{"formula": "Si(001) 2×1 surface without co-adsorbates", "case": "reaction SiH2Cl* → SiHCl* + H* (decomposition of an adsorbed fragment; the group's H moves to a surface Si atom that is bonded to its site, and its Si atom bonds to a surface Si atom that is bonded to its site) at neighbouring atoms of two dimers in one row (Si-SiH2Cl and Si-Cl), slab model with a 2.36 nm² lateral cell", "xc": "RPBE//r2SCAN+rVV10", "remark": "r2SCAN+rVV10 missed its lab check on barriers; a bare dimer is flat rather than buckled in some state", "activation energy [eV]": 0.62, "backward reaction barrier [eV]": 0.56}
{"formula": "alpha-cristobalite SiO2 (101) surface, single silanol coverage 4.9 /nm²", "case": "reaction O-H* + Ni(acac)2 → O-Ni(acac)* + Hacac (first ligand exchange), slab model with a 1.63 nm² lateral cell", "xc": "r2SCAN+rVV10", "remark": "this method missed its lab check on barriers; a spin crossing wasn't calculated; its electronic state is in doubt", "forward reaction barrier from the adsorbed state [eV]": 1.05, "E_TS relative to separated reactants [eV]": -0.34, "reverse barrier from the adsorbed products [eV]": 0.32}